Calculations on InLaN₂ (Pna2₁) with DFT-HSE06 yield a calculated least direct gap of 2.52 eV, a calculated band gap with spin-orbit coupling of 2.31 eV, a density of 6.39 g/cm³ and an energy above competing phases of 61 meV/atom.